DFT results

yttrium sesquiselenide [C2/c, #15]; HSE06; shortest interatomic distance: 2.808 Å